Calculated properties

r2SCAN+rVV10 run on CuInP2S6-type monolayer of CuGaP2S6, relaxed from polar initial geometry, dipole pointing upward (remark: not checked against measurements; another form is lower than the polar one) finished: vertical centre-to-centre distance between the highest and lowest atoms = 3.25 Å, perpendicular 2D polarization P⊥ (positive from bottom to top) = 4.18 pC/m, electrostatic potential difference (top vacuum minus bottom vacuum) = 0.472 V
r2SCAN+rVV10 run on an α-In2Se3-type monolayer of AlInSeTe2 (Te-Al-Se-In-Te from the bottom), relaxed from a polar start, fourfold metal below and sixfold above (remark: not checked against measurements) finished: vertical centre-to-centre distance between the highest and lowest atoms = 6.69 Å, middle-anion height above the mean metal plane = 0.321 Å, perpendicular 2D polarization P⊥ (positive from bottom to top) = -10.14 pC/m, electrostatic potential difference (top vacuum minus bottom vacuum) = -1.145 V
r2SCAN+rVV10 run on GaInSeTe2 monolayer of the α-In2Se3 structure type, stacked Te-Ga-Se-In-Te upward from the bottom, initialized polar with the tetrahedrally coordinated metal underneath the octahedrally coordinated one, then relaxed (remark: not checked against measurements) finished: vertical centre-to-centre distance between the highest and lowest atoms = 6.71 Å, middle-anion height above the mean metal plane = 0.344 Å, perpendicular 2D polarization P⊥ (positive from bottom to top) = -10.12 pC/m, electrostatic potential difference (top vacuum minus bottom vacuum) = -1.143 V
r2SCAN+rVV10 run on an α-In2Se3-type monolayer of Al2Se2Te (Se-Al-Te-Al-Se from the bottom), relaxed from a polar start, fourfold metal below and sixfold above (remark: not checked against measurements; another form is lower than the polar one) finished: vertical centre-to-centre distance between the highest and lowest atoms = 6.55 Å, middle-anion height above the mean metal plane = 0.376 Å, perpendicular 2D polarization P⊥ (positive from bottom to top) = -15.14 pC/m, electrostatic potential difference (top vacuum minus bottom vacuum) = -1.710 V